Simulation summary

We ran PET-OMAD-S (machine-learned potential) on TiIr₂ (space group Cmmm) and found that its volume is 14.3 Å³/atom.
When a substitutional S impurity at the As site (next to 3 Au and 6 Ca) in CaAuAs (space group P31m) (sublattice concentration 1/9) is calculated with HSE (remark: doubtful: it includes the strain energy of another functional's geometry), the substitution energy E_sub is -0.14 eV.
When ZrSnS4 (space group C2/m) is calculated with r2SCAN+D3(BJ) (remark: doubtful: differences from other cells or methods may come from unequal k-meshes, smearings or other settings), the electron effective mass m* is 0.89 m₀.
When Ag₃Cu (space group P4/nmm) is calculated with r²SCAN, the N(E) within ~0.4 eV of EF is 0.276 states/eV per atom.
When a substitutional Au impurity at the Mg site in Ca₃MgO₄ (space group Pmmm) (sublattice concentration 1/4) is calculated with HISS, the theoretical HOMO-LUMO gap is 2.677 eV, the net magnetic moment of the simulation cell (spin only) is 1 μ_B and the largest local magnetic moment (spin contribution) is 0.548 μ_B.
When Sn₂SiTeSe₂S (space group Cm) is calculated with GGA-PBEsol, the formation energy from the elements is -0.33 eV per atom.
When an ultrathin sheet of GeBi₂S₄ (space group R-3m) (number of layers: 1) is calculated with HLE17, the electron effective mass m* is 0.20 m₀.
When a substitutional In impurity at the Ga site in CsGaSe₂ (space group C2/c) (sublattice concentration 1/8) is calculated with PET-OMat-S (machine-learned potential), the substitution energy E_sub is 0.30 eV.
When a (111) film of Mn3Sb (about 9 Å thick, with Ni for the outermost Mn) is calculated with GGA-PBEsol, the total magnetic moment per atom is 0.97 μB/atom.
We ran LDA on a (001) film of Ir6NiGa5 (about 13 Å thick ({110} on the underlying cubic axes), with In for the outermost Ga) (remark: doubtful) and found that its electron work function is 4.83 eV.
We ran PET-OMat-S (machine-learned potential) on InGa₄P₅ (space group R3m) and found that its volume is 22.0 Å³/atom.
We ran HSE on neutral antisite Ga on the Ir sublattice (site 1 of 3) in La₂Ir₄CuGa₃ (space group P-4m2) (vs. pure elements, 30 atoms/cell) (remark: doubtful: it includes the strain energy of another functional's geometry) and found that its formation energy is 0.97 eV.
We ran r2SCAN-L on Ag10AlCd (space group C2/m) and found that its N(E) within ~0.4 eV of EF is 0.279 states/eV per atom.
When a substitutional Co impurity at the Si site in Mn5Si3-type Y₅Si₃ (sublattice concentration 1/12) is calculated with HSE, the N(E) within ~0.4 eV of EF is 0.473 states/eV per atom.
We ran r²SCAN on the (110) surface of Si2C (space group I41/amd) (8.0 Å film) and found that its electron work function is 5.08 eV.
We ran r²SCAN on a substitutional S impurity at the Te site in GaSiTe₄ (space group I-4) (sublattice concentration 1/20) and found that its substitution energy E_sub is -0.82 eV.
When a substitutional Y impurity at the Zr site (site 1 of 2) in ZrCo₃B₂ (space group R-3m) (sublattice concentration 1/6) is calculated with r²SCAN, the a-axis lattice constant is 8.366 Å, the unit-cell parameter c is 9.034 Å, the doped-site bond distance d_avg, averaged over the 20 nearest neighbours is 2.930 Å and the change in average atomic volume is 0.953 %.
We ran MS1 on neutral antisite In on the La sublattice (14-fold site) in La₁₀In₃Sb₃ (space group P-62m) (vs. pure elements, 32 atoms/cell) (remark: doubtful: it includes the strain energy of another functional's geometry) and found that its formation energy is 0.55 eV.
We ran r2SCAN+D3(BJ)-ATM on the (100) surface plane of CaAg₂SnS₄ (space group I-42m) (slab thickness = 12.2 Å) and found that its EA is 4.08 eV.
We ran r2SCAN+D3(BJ) on ZrSnTe4 (space group Cmc21) and found that its volume is 31.9 Å³/atom.
We ran r2SCAN+D3(BJ) on a substitutional S impurity at the Se site (site 1 of 4) in Ti₂NbMoSe₈ (space group P1) (sublattice concentration 1/32) and found that its substitution energy E_sub is -0.43 eV.
When BaSrTiSnO₆ (space group F-43m) is calculated with rigid-ion Morse (force field), the volume is 13.1 Å³/atom.
We ran SCAN+rVV10 on HfZr₂Ti₂N₅ (space group Immm) and found that its theoretical band gap Eg is 0.00 eV.
When Ag substituting for Nb in NbS (space group P-3m1) (1 in 18) is calculated with PET-MAD-S 1.6 (machine-learned potential), the substitution energy E_sub is 1.69 eV.
We ran GGA-PBEsol on CuNbO₃ (space group R-3) and found that its formation energy from the elements is -1.96 eV per atom.
When the (101) surface plane of PdFeOTe (space group P4/nmm) (slab thickness = 7.0 Å) is calculated with HSE (remark: doubtful), the electron work function is 4.76 eV.
When a (110) film of AgBSe2 (about 8 Å thick (on the ordered crystal's own axes), with S for the outermost Se) is calculated with r²SCAN, the ionization potential is 5.66 eV.
When the (110) surface plane of V₅Cr₄Ni (space group P4/mmm) (slab thickness = 6.1 Å) is calculated with HSEsol, the N(E) within ~0.2 eV of EF is 0.727 states/eV per atom.
When the (10-10) surface plane of Sc₂Zn₂O₅ (space group P-3m1) (slab thickness = 5.5 Å) is calculated with GGA-PBEsol, the specific surface energy is 0.87 J m⁻².
We ran r2SCAN+rVV10 on the (11-20) surface of TiV2NiSi2 (space group R-3m) (7.4 Å film) and found that its theoretical band gap Eg is 0.00 eV.
We ran r²SCAN on a neutral vacant La site in La₂Zn₄GaAl₃ (space group P-4m2) (30-atom supercell) and found that its average outward breathing displacement of the defect's nearest neighbours is -0.005 Å and its max. displacement of host atoms is 0.107 Å.
When SrSiV₂O₈ (space group P-3) is calculated with PET-OMat-S (machine-learned potential), the bulk elastic modulus is 85 GPa.